clean amorphous InGaZnO4 surface, C atom (bonded to O and Co, and to O of the surface) of intact adsorbed CoCp(CO)2, surface coverage 0.86 nm⁻² by HSE06 ΔSCF on r²SCAN+rVV10 geometries (remark: not checked against measurements; one small patch, and a learned potential made the glass; a bond of the surface opens; less sure, as electrons probably drifted into a level that the hole pulls down) → core-level C 1s binding-energy shift (relative to C bonded to O and Co in gaseous CoCp(CO)2) 0.39 eV
SiOCH model surface of methylated a-SiO2 (2.8 Si-CH3/nm², 1.4 OH/nm²), reaction O-H* + Ru(tmm)(CO)3 → O-Ru(CO)3(tmm·H)* (Ru(tmm)(CO)3 = tricarbonyl(trimethylenemethane)ruthenium), lateral cell area 1.45 nm², under 10 Pa of gas by transition-state theory on HSE06-D3(BJ)//r²SCAN+rVV10 (remark: r2SCAN+rVV10 missed its lab check on sticking probabilities; one patch of a glass that a learned potential made; the saddle may be that of another motion; the slab may have a lower form) → Arrhenius activation energy referenced to the adsorbed state at 250 °C 1.11 eV, log10[k(250 °C)/s⁻¹] for the adsorbed precursor state reacting 2.2, log10 of the rate constant of the reverse reaction in s⁻¹ at 250 °C 1.5, log10 of forward reaction events per site per second at 250 °C, disregarding the reverse reaction -5.4
Ni(acac) adsorbed on Ni(111), acac: acetylacetonate by rev-vdW-DF2 → q_ads (Bader) -0.07 e, work function change upon adsorption at one adsorbate per 0.85 nm² -1.31 eV, highest-frequency harmonic mode of the adsorbate 3111 cm⁻¹
amorphous HfO2 surface bearing 6.7 OH groups per nm², (cyclopentadienyl)tris(dimethylamido)hafnium adsorbed on a full inhibitor layer of butanoic acid (bound by nPrCOOH + OH* → C4H7O2* + H2O; 5.0 per nm²), less one molecule per cell,, 1.19 nm² surface unit cell by transition-state theory on rev-vdW-DF2//r²SCAN+rVV10 (remark: not checked against measurements; one patch of a glass that a learned potential made; with estimated vibrations) → activation energy of non-dissociative desorption at 250 °C (Arrhenius) 0.69 eV, log10 k_des (k_des in s⁻¹) for desorption of the intact molecule at 150 °C 10.8, log10 k_des (k_des in s⁻¹) for desorption of the intact molecule at 250 °C 12.4
the reaction Ru(EtCp)2* + H* → Ru(EtCp)* + EtCpH* on Ru(10-15), EtCpH: 1-ethylcyclopentadiene by rev-vdW-DF2 (remark: the saddle is only one stage's, and another may be higher; DFT didn't follow the whole path) → length of the breaking Ru-C bond in the transition state 2.19 Å, C-H bond length in the transition state (forming bond) 1.40 Å, rigid-slab imaginary frequency at the first-order saddle point, given as a positive number 639 cm⁻¹, q_Bader(ads) at the TS -0.56 e, ZPE(TS) − ZPE(reactant state) 0.07 eV
biaxially strained (−1.5%) clean Si(001)-(2×1), reaction Si2H6(g) → Si2H5* + H* (dissociative adsorption) at the two atoms of one dimer (bare Si and bare Si), surface cell area 2.29 nm² by transition-state theory on HSE06-D3(BJ)//r²SCAN+rVV10 (remark: r2SCAN+rVV10 missed its lab check on barriers) → log₁₀ of the rate of crossing the barrier from the gas, per free site, in s⁻¹, at p = 1 Torr and T = 600 °C 4.3, log₁₀ of the rate of crossing the barrier from the gas, per free site, in s⁻¹, at p = 1 Torr and T = 800 °C 3.7, log₁₀ of the rate of crossing the barrier from the gas, per free site, in s⁻¹, at p = 1 Torr and T = 1000 °C 3.4, log₁₀ of the first-order rate constant for reaction from the adsorbed state, in s⁻¹, at 400 °C 9.9, log₁₀ of the first-order rate constant for reaction from the adsorbed state, in s⁻¹, at 600 °C 10.2, log₁₀ of the first-order rate constant for reaction from the adsorbed state, in s⁻¹, at 800 °C 10.5
dissociation of adsorbed CH3NH to adsorbed CH3 and NH on N-terminated ε-TaN(10-11) by optB88-vdW//rev-vdW-DF2 (remark: not checked against measurements) → ΔEr (each adsorbed species calculated separately) -0.98 eV
amorphous Al2O3 with 7.2 OH per nm², reaction GaMe3 → GaMe2* + Me* (GaMe3 = trimethylgallium), 1.11 nm² cell, gas at 10 Pa by transition-state theory on ωB97M-V//r²SCAN+rVV10 (remark: r2SCAN+rVV10 missed its lab check on sticking probabilities; includes a surface proton's move; one patch of a glass that a learned potential made; other bonds change too; the slab has a lower form; with estimated vibrations) → log10[k(250 °C)/s⁻¹] for the adsorbed precursor state reacting -2.8
gaseous Ni(allyl), name: (allyl)nickel by ωB97M-V//ωB97X-D3(BJ) → energy of the optimised anion relative to the vertically formed anion -0.03 eV
pristine Mo(110), S atom (bonded to H and C, and to 2 Mo of the surface) of intact adsorbed MeSH, surface coverage 0.89 nm⁻² by r²SCAN+rVV10 (remark: at best metastable, as a reacted form is lower) → S-H bond distance 1.36 Å, S-C bond distance 1.83 Å, d_min(S_ads–Mo_surf) 2.43 Å, maximum bond length r_max(S–Mo_surf) 2.44 Å, vertical offset Δz from the highest non-H atom of the pre-adsorption surface 2.1 Å